Ta2N (space group P-31m), interstitial C, most stable site, C takes a site of N and pushes that atom out, C next to 6 Ta, host N displaced off the lattice sites by r2SCAN => ħω_min of the three C normal modes (frozen host) 82 meV, intermediate ħω of the three localized C modes in a rigid host lattice 83 meV, ħω_max of the three C modes (fixed host) 86 meV
WSi₂ (space group I4/mmm, No. 139), C trapped at a vacancy of Si, C coordinated by 1 Si and 4 W by r2SCAN => ħω_min of the three C normal modes (frozen host) 38 meV, intermediate ħω of the three localized C modes in a rigid host lattice 47 meV, ħω_max of the three C modes (fixed host) 47 meV
MoN (space group Pnma), C trapped at a vacancy of N, C next to 6 Mo by r2SCAN => ħω_min of the three C normal modes (frozen host) 71 meV, intermediate ħω of the three localized C modes in a rigid host lattice 73 meV, ħω_max of the three C modes (fixed host) 86 meV